r²SCAN-D4/SMD//B3LYP-D4 with no outer waters and a literature proton hydration energy gives the deprotonation of [Ru(NO3)(H2O)5]²⁺ in water to give [Ru(NO3)(OH)(H2O)4]⁺ and H⁺ (ligand, in any protonation state: nitrate) (remark: the same calculation in ωB97M-V/SMD missed its lab check; the method's mean absolute error on like measurements is 4.0 log units; a structure keeps a stray imaginary mode) an acid ionization constant (pK_a) at 25 °C of -3.8. PBE0-D3(BJ)/SMD//B3LYP-D4 with 12 explicit outer waters predicts that the deprotonation of [Fe(CH3N5)(OH)(H2O)4]²⁺ in water to give [Fe(CH3N5)(OH)2(H2O)3]⁺ and H⁺ (ligand, in any protonation state: 5-aminotetrazolate) (remark: the same calculation in ωB97M-V/SMD missed its lab check; the method's mean absolute error on like measurements is 2.2 log units) has an acid ionization constant (pK_a) at 25 °C of 3.4. ωB97M-V/SMD//B3LYP-D4 with no outer waters and a literature proton hydration energy predicts that the aqueous equilibrium [Nb(C4H4O6)(OH)3(H2O)] ⇌ [NbO(C4H4O6)(OH)2]⁻ + H2O + H⁺ (ligand, in any protonation state: L-tartrate) (remark: this method missed its lab check; the method's mean absolute error on like measurements is 4.1 log units) has an acid ionization constant (pK_a) at 25 °C of -1.1 and a standard reaction free energy ΔG° at 25 °C of -6.1 kJ/mol. r²SCAN-D4/SMD//B3LYP-D4 with no outer waters and a literature proton hydration energy gives [WO2(C2O4)(OH)(H2O)]⁻ = [WO2(C2O4)(OH)2]²⁻ + H⁺ (aqueous) (ligand, in any protonation state: oxalate) (remark: the same calculation in ωB97M-V/SMD missed its lab check; the method's mean absolute error on like measurements is 4.0 log units) an acid ionization constant (pK_a) at 25 °C of 4.4. ωB97M-V/SMD//B3LYP-D4 with 12 explicit outer waters plus a DLPNO-CCSD(T) correction found without them gives the deprotonation of [Ga(C6H5O2)(H2O)4]²⁺ in water to give [Ga(C6H4O2)(H2O)4]⁺ and H⁺ (ligand, in any protonation state: catecholate) (remark: the same calculation in ωB97M-V/SMD missed its lab check; the method's mean absolute error on like measurements is 1.9 log units) an acid ionization constant (pK_a) at 25 °C of -2.4. ωB97M-V/SMD//B3LYP-D4 with 12 explicit outer waters gives the aqueous equilibrium [Zn(NH3)(H2O)5]²⁺ ⇌ [Zn(NH3)(OH)(H2O)4]⁺ + H⁺ (remark: this method missed its lab check; the method's mean absolute error on like measurements is 1.6 log units) an acid ionization constant (pK_a) at 25 °C of 8.7 and a standard reaction free energy ΔG° at 25 °C of 49.9 kJ/mol. r²SCAN-D4/SMD//B3LYP-D4 with no outer waters and a literature proton hydration energy predicts that the deprotonation of [In(C2H7O7P2)(H2O)4]²⁺ in water to give [In(C2H6O7P2)(H2O)4]⁺ and H⁺ (ligand, in any protonation state: 1-hydroxyethane-1,1-diphosphonate) (remark: the same calculation in ωB97M-V/SMD missed its lab check; the method's mean absolute error on like measurements is 4.0 log units) has an acid ionization constant (pK_a) at 25 °C of -5.0. ωB97M-V/C-PCM//B3LYP-D4 with no outer waters and a literature proton hydration energy gives the aqueous deprotonation C6H8NO6⁻ → C6H7NO6²⁻ + H⁺ (ligand, in any protonation state: nitrilotriacetate) (remark: the same calculation in ωB97M-V/SMD missed its lab check) an acid ionization constant (pK_a) at 25 °C of 4.0. PBE0-D3(BJ)/SMD//B3LYP-D4 with 12 explicit outer waters gives the aqueous-phase deprotonation step [Cu(CH2N5)(H2O)] → [Cu(CH2N5)(OH)]⁻ + H⁺ (ligand, in any protonation state: 5-aminotetrazolate) (remark: the same calculation in ωB97M-V/SMD missed its lab check; the method's mean absolute error on like measurements is 2.2 log units) an acid ionization constant (pK_a) at 25 °C of 6.3. ωB97M-V/SMD//B3LYP-D4 with 12 explicit outer waters plus a DLPNO-CCSD(T) correction found without them predicts that the ionization of aqueous HNCS to NCS⁻ and H⁺ (ligand, in any protonation state: thiocyanate) (remark: the method's mean absolute error on like measurements is 1.0 log units; a structure keeps a stray imaginary mode) has an acid ionization constant (pK_a) at 25 °C of -3.2. PBE0-D3(BJ)/SMD//B3LYP-D4 with 12 explicit outer waters predicts that the aqueous-phase deprotonation step [HfF2(OH)2(H2O)2] → [HfF2(OH)3(H2O)]⁻ + H⁺ (remark: the same calculation in ωB97M-V/SMD missed its lab check; the method's mean absolute error on like measurements is 2.2 log units) has an acid ionization constant (pK_a) at 25 °C of 3.2. PBE0-D3(BJ)/SMD//B3LYP-D4 with no outer waters and a literature proton hydration energy predicts that the aqueous-phase deprotonation step [Cu(C6H6O7)(H2O)3] → [Cu(C6H5O7)(H2O)3]⁻ + H⁺ (ligand, in any protonation state: citrate) (remark: the same calculation in ωB97M-V/SMD missed its lab check; the method's mean absolute error on like measurements is 4.1 log units) has an acid ionization constant (pK_a) at 25 °C of 5.7.